First-principles data

According to LC-ωPBE-D3(BJ)/SMD//B3LYP-D4, OH⁻-induced splitting of MoO2(OH)-OMoO2OH (MoO3 model cluster) at its Mo–O bond under aqueous conditions (2 extra explicit H2O, [etchant] = 1 M, hydrolysis pathway) (remark: this method missed its lab check; the change with temperature is unreliable; the metal has fewer neighbors than in many solids, so may react far more easily than its film; the metal may hold too few waters; ωB97M-V's barriers on metals are below measured ones; forms with a further bridge, which can be much lower, were left out) has a log10 of the Eyring rate per bond in s⁻¹ (80 °C, 1 mol/L of etchant) of 8.7. According to HSE06 on r²SCAN+rVV10 geometries, R3m γ-InSe with 6.25% Cl_Se (Cl concentration 1.1×10²¹ cm⁻³) (layered bulk crystal, neutral dopants repeated periodically, site touching 3 In in the upper half of its layer along z, lattice constants of the undoped crystal (r2SCAN+rVV10), SOC excluded) (remark: not checked against measurements; unreliable, as the coarse k-mesh may polarize the carriers falsely) has a magnetic moment per dopant of 0.70 μB, a magnetic moment on Cl of 0.07 μB and a magnetic moment on Cl's neighbors of 0.17 μB. According to PBEsol on r²SCAN geometries, interstitial Fe (Fe_i) diffusion in Ti2N (space group P4_2/mnm) (remark: not checked against measurements) has a migration barrier (along [001]) of 0.33 eV, a upper bound on the migration barrier (in all three dimensions) of 2.38 eV and a solution energy at the highest saddle (against bulk Fe) of 3.46 eV. At the PBEsol level, the band of the torsion of CH3 bonded to N (mixed with the skeletal bend at N bonded to two C and Si; one mode per cell) at the reacting site after the step Hf-O-H* + SiH(NMe2)3 → Hf-O-SiH(NMe2)2* + HNMe2 (earlier: HfCl4 binds at O-H and loses Cl as HCl, then H2O replaces the grafted group's Cl with OH, releasing HCl (three times)) on hydroxylated α-cristobalite SiO2(101) (single silanols, 4.9 OH/nm²) (in-plane cell area of 1.6 nm²) (remark: not checked against measurements; the product may have lower forms) shows an infrared intensity (per cell, field normal to the surface) of 4.2 km/mol. At the rev-vdW-DF2 level, COOH on Mo(110) with 2.7 preadsorbed N(CH3)2 per nm² (in-plane cell area 1.12 nm²) (remark: this method missed its lab check on clean surfaces) shows a formation energy (against H2O(g), CH4(g) and H2(g)) of 0.47 eV and a change in adsorption energy from the clean surface (positive if weaker) of -0.09 eV. At the PBEsol ΔSCF on HSE06 geometries level, an O atom (bonded to 3 Zr at 2.12 to 2.25 Å; 2.8 Å from the defect's centre; 4.2 Å into the amorphous ZrO2 from the interface) at an O vacancy (charge 0; 5.5 Å into the amorphous ZrO2 from the interface) in a stack of a-ZrO2/a-Al2O3 stack (remark: atoms' shifts narrowly missed their lab check; one small model of the interface) shows a core-level O 1s binding-energy shift (relative to the mean line inside the amorphous ZrO2 without the defect) of -0.27 eV, an initial-state part of the O 1s shift (relative to the mean line inside the amorphous ZrO2 without the defect) of -0.11 eV and a final-state (screening) part of the O 1s shift (relative to the mean line inside the amorphous ZrO2 without the defect) of -0.16 eV. According to PBEsol, a Cl atom occupying a Se lattice site next to H in an interstitial position in 2H-WSe2 (2H polytype, at the measured lattice, charge -1, Cs symmetry, local vibrational mode: the 2nd highest of 3) has a harmonic wavenumber of 1234 cm-1. According to PBEsol on r²SCAN geometries, vacancy-mediated Ir diffusion in HfN (space group Fm-3m) (occupying the N lattice site, associated with a missing N atom) (remark: the same calculation in r2SCAN missed its lab check) has an activation energy of diffusion at a fixed vacancy concentration of 3.38 eV. At the r²SCAN molecular dynamics level, one impact of a neutral 25 eV Ne atom on dimerized Si(100) (2×1) with a single F chemisorbed on every dimer atom (normal-incidence trajectory, lateral offset 1.31 Å from Si (2.5 Å below top) and 0.63 Å from Si (3.9 Å below top), T = 0 K, depths from the top host atom (positive into the slab)) (remark: one trajectory, not a mean) shows a gain in potential energy (at 0.8 fs) of 0.01 eV, a gain in potential energy (at 5 fs) of 0.07 eV, a gain in potential energy (at 9.3 fs) of 0.27 eV, a gain in potential energy (at 13.5 fs) of 0.42 eV, a gain in potential energy (at 17.7 fs) of 0.34 eV and a gain in potential energy (at 22 fs) of 0.53 eV. According to r²SCAN+rVV10//rev-vdW-DF2, Ir(cyclo-CCHCHCHCH)(CO)2* → Ir(CO)2* + cyclo-CCHCHCHCH* on Ir(100) (remark: the same calculation in rev-vdW-DF2 missed its lab check; an adsorbate's ring lies on the surface, and has nearly left its metal) has an activation barrier from the adsorbed reactant of 0.80 eV. At the LDA on r²SCAN+rVV10 geometries level, a shorted capacitor of polar (Pca21) Hf0.5Zr0.5O2 (111) between Ir(111) electrodes (6 cation planes thick, ordered alloy, fcc Ir strained to fit the film, abrupt single-domain model, polarization counted from cubic fluorite, with 1/2 O removed and 1/2 F added for each outermost cation at its top interface, polarized away from the top interface) (remark: not checked against measurements) shows an out-of-plane electric field in the film (negative if it opposes the polarization) of 2.7 MV/cm. According to optB88-vdW//rev-vdW-DF2, dissociation of adsorbed SiH2Cl2 into SiH2Cl* and Cl* on the Ru/Si-terminated (110) surface of CsCl-type RuSi at an O precoverage of 12.3 nm⁻² (in-plane cell area 0.97 nm²) (remark: the same calculation in rev-vdW-DF2 missed its lab check on clean surfaces' barriers; the layer has a lower arrangement that the search missed; the surface itself rearranges; the layer rearranges into a higher form than its reference, and a lower one may exist; the search may have missed a lower arrangement of the layer; may include a further rebuilding of the surface; only an estimate, as no saddle converged; it binds differently on the clean surface) has an energy of the transition state less that on the clean surface, both relative to the gas of 2.31 eV. According to HSE06 on r²SCAN geometries, an O atom (bonded to 3 In and 1 Zn; 2.58 Å from the defect) at an O vacancy with one H 2.1 Å away (charge -1; as H on metal; the missing O was bonded to 3 In and 1 Zn; the metals nearest to the vacant site are In at 1.6 Å, In at 1.8 Å, Zn at 2.4 Å, In at 2.8 Å and In at 3.5 Å) in amorphous mixed oxide of indium, gallium and zinc in the atomic proportions 10:1:1 (remark: such values missed their lab check; a learned potential made the glass; it may ionize in a larger cell; metals trap two of the electrons, and in HSE06 such forms are almost never as stable as charge +1) has a quadrupole coupling C_Q of ¹⁷O of -2.97 MHz. According to PBEsol, the band of the symmetric W-F stretch of F bonded to Ru and W (one mode per cell) at the reacting site after the step WF6 → WF5* + F* on Ru(0001) + 1/4 ML O (hcp hollows, 2×2) (in-plane cell area of 1.0 nm²) (remark: not checked against measurements; the product may have lower forms) has an infrared intensity (per cell, field normal to the surface) of 25 km/mol. At the r2SCAN level, H bound to the N vacancy in Ta5N6 (space group P6_3/mcm) (H in 4-fold Ta coordination) (remark: the real crystal is probably full of vacancies, unlike this ideal one; rough, from a coarse k-mesh) shows a relaxation volume of -0.3 Å³. At the PBEsol on HSE06 geometries level, Ge on La's site in hexagonal La2O3 (space group P-3m1) (charge -2, spin 1/2, about C1 symmetry, nucleus: La with 7 O at 2.34 to 2.88 Å and 1 Ge at 3.25 Å, 3.25 Å from the atom with the most spin) (remark: this charge is never the stable one) shows a net spin on the atom (in its Voronoi cell) of 0.020 electrons. According to binary-encounter-Bethe (BEB) theory on G0W0 levels//ωB97X-D3(BJ), gaseous ZnCl(OPh) (name: chloro(phenoxo)zinc) (remark: this method missed its lab check) has a peak total electron-impact ionization cross section of 21.1 Å². At the r2SCAN level, an O atom (bonded to 1 Ga and 3 Zn; 3.75 Å from the defect) at interstitial H (charge -1; as a hydroxyl; nearest metals Zn at 2.4 Å, Ga at 2.4 Å, Zn at 2.4 Å, Zn at 2.6 Å and Ga at 3.2 Å) in amorphous gallium zinc oxide with an atomic Ga:Zn ratio of 1:1 (remark: such values missed their lab check; a learned potential made the glass; metals trap two of the electrons; includes a lasting rearrangement of the glass; the sign means little, as η is near 1) shows a quadrupole coupling C_Q of ¹⁷O of 1.72 MHz and a field-gradient asymmetry η of 0.92. According to RPBE + transition-state theory with r²SCAN vibrations, the Si adatom on the C49-type ZrSi2(130) surface terminated by Si atoms (unreconstructed, termination with the lowest surface energy) (remark: the same calculation in r2SCAN missed its lab check on pure metals' adatoms; a lower path may exist; this ideal face wouldn't be stable in equilibrium) has a log10 of the defect's own diffusion coefficient in cm²/s at 300 °C (across [001]) of -10.5. At the r2SCAN level, an O atom (bonded to 3 In and 1 Zn; 3.55 Å from the defect) at interstitial H (charge +1; as a hydroxyl; nearest metals Zn at 2.3 Å, In at 2.7 Å, Zn at 2.8 Å, In at 2.9 Å and Zn at 3.0 Å) in amorphous In-Zn oxide (In:Zn = 1:2) (remark: such values missed their lab check; a learned potential made the glass; includes a lasting rearrangement of the glass) shows a quadrupole coupling C_Q of ¹⁷O of 2.78 MHz and a field-gradient asymmetry η of 0.33. According to r²SCAN with half a core hole, an O atom (neighbours Zn at 1.94 Å (which has 4 O), Ga at 2.01 Å (5 O), Zn at 2.12 Å (4 O), In at 2.33 Å (6 O); 3.14 Å from the defect) at an O vacancy (charge +2; the missing O was bonded to 2 Ga and 2 Zn; nearest metals Ga at 1.9 Å, Zn at 2.4 Å, Ga at 2.4 Å, Zn at 2.5 Å and Zn at 3.6 Å) in amorphous mixed oxide of indium, gallium and zinc in the atomic proportions 2:1:3 (remark: such values missed their lab check; a learned potential made the glass; includes a lasting rearrangement of the glass) has a shift of the onset of the O K-edge absorption (relative to the same atom without the defect) of 0.00 eV and a shift of the centroid of the O K-edge absorption (relative to the same atom without the defect) of -0.36 eV. According to ωB97M-V/SMD//B3LYP-D4, the second intermediate in the aqueous cleavage of the Ge-O bond of Ge(OH)F2-OSiH3 (a cluster model of SiGe's oxide) by HF with H3O⁺ (3 further explicit waters, etchant at 1 mol/L, its parts already together, associative path; at this point: adduct) has a Ge-O Wiberg bond order (bond to the leaving group) of 0.59, an intrinsic atomic orbital charge on the central Ge of 1.84 e and an intrinsic atomic orbital charge on the leaving O of -0.95 e. At the DD-PBE0 on HSE06 geometries level, a Be atom occupying a Si lattice site next to a N atom occupying a C lattice site in 4H-SiC (4H polytype, charge 0, spin 1/2, on the hexagonal site of C and the hexagonal site of Si, about Cs symmetry, nucleus: N with 3 Si at 1.85 Å and 1 Be at 1.89 Å, part of the defect, 3.25 Å from the atom with the most spin) shows an isotropic ¹⁴N hyperfine coupling a of 0.10 MHz, an axial ¹⁴N hyperfine coupling b (A∥ = a + 2b) of 0.58 MHz, a quadrupole coupling eQVzz/h of ¹⁴N of -1.16 MHz and a net spin on the atom (in its Voronoi cell) of 0.009 electrons. According to DD-PBE0 on HSE06 geometries, a Nb atom occupying a Zr lattice site next to a Sc atom occupying a Zr lattice site in monoclinic ZrO2 (space group P2_1/c) (charge -1, spin 1/2, about C1 symmetry, nucleus: Nb with 7 O at 1.96 to 2.31 Å, part of the defect and with the most spin) (remark: not checked against measurements) has a quadrupole coupling eQVzz/h of ⁹³Nb of 121 MHz. According to HSE06, an O atom occupying a Se lattice site in Ge4Se3S (space group P-1) (ordered compound, not a random alloy, Wyckoff site 2i, 3 × Ge at d_avg = 2.56 Å) has a distance from the O atom to its nearest neighbour, Ge (charge 0) of 1.98 Å, a displacement of the O atom from the lattice site (charge 0) of 0.60 Å, a distance from the O atom to its nearest neighbour, Ge (charge -2) of 1.88 Å and a displacement of the O atom from the lattice site (charge -2) of 0.84 Å. At the r²SCAN on HSE06 geometries level, a Sr atom occupying a Hf lattice site next to an Y atom occupying a Hf lattice site in HfZrO4 (space group Pc) (polar orthorhombic phase, Hf and Zr in alternate (001) planes, charge 0, spin 1/2, about C1 symmetry, nucleus: Zr with 7 O at 2.06 to 2.23 Å, 2.13 Å from the atom with the most spin) (remark: a lower, rearranged state exists; the isotropic part lacks core polarization; in a test radical the isotropic part was over 25% off the all-electron value) shows an axial ⁹¹Zr hyperfine coupling b (A∥ = a + 2b) of -0.40 MHz. According to r²SCAN+rVV10, a slab model of the monoclinic ZrO2 (001) surface (P21/c, free-standing, 6 cation layers) (2×1 cell, bare, 2 Dy and 1 V_O per 54 Å² cell with Dy substituted for Zr, dopants in the middle layers) (remark: not checked against measurements; includes the doped film's leaving its phase) has a solution energy (taking up bixbyite Dy2O3 and giving off monoclinic ZrO2) of 0.137 eV per Dy and a magnitude of the change on doping in the vacuum-level step of 0.04 eV. At the PBEsol level, (Li, Ta) co-doped layered hexagonal GaN with 12.5% Li and 12.5% Ta on the cation sites, layers held flat (relaxed lattice parameters and positions (zero stress), one Ga36Li6Ta6N48 SQS, no configurational averaging) (remark: the same calculation in HSE06 missed its lab check) shows a calculated band gap (counting any defect levels) of 0.66 eV. According to LC-ωPBE-D3(BJ)/SMD//B3LYP-D4, NH2O⁻-mediated Si–N bond breaking in the Si(NH2)3-N(SiH3)2 cluster model of silicon nitride in water (extra explicit waters: 3, etchant: 1 M, mechanism: associative) (remark: this method missed its lab check; ωB97M-V's Si-N barriers are far below those from measured etch rates) has a Gibbs energy barrier at 25 °C (largest rise from the reactants or any minimum reached first) of 67.6 kJ/mol and a log10 of the Eyring rate per bond in s⁻¹ (25 °C, 1 mol/L of etchant) of 1.0. At the RPBE on r²SCAN geometries level, a Si atom occupying a Nb lattice site in NbC (space group Fm-3m) (remark: not checked against measurements; the ideal crystal is unstable in this method) shows a solution energy (against bulk Si and bulk Nb) of 3.26 eV. At the HSE06 level, an O vacancy near the nitrided SiO2/Si(001) interface (Si side of interface 1, 0.9 Å in, site bound to 2 Si) (remark: one site in one model; this method missed its lab check) shows an isotropic Si-29 hyperfine coupling of the atom with the most spin (charge state -1) of -315.4 MHz. According to HSE06, a near-interface V_C at the polar faces of 4H-SiC under nitrided SiO2 (0.8 Å into the 4H-SiC from interface 2, the C face, (000-1), of 4H-SiC against nitrided SiO2, at a site bonded to 1 O + 3 Si) (remark: one site in one model; a metastable level; this method missed its lab check) has a transition level above valence band of 4H-SiC (+1/0) of 0.75 eV, a transition level below conduction band of 4H-SiC (+1/0) of 2.38 eV, a transition level above valence band of amorphous SiO2 (+1/0) of 3.03 eV and a transition level below conduction band of amorphous SiO2 (+1/0) of 4.45 eV.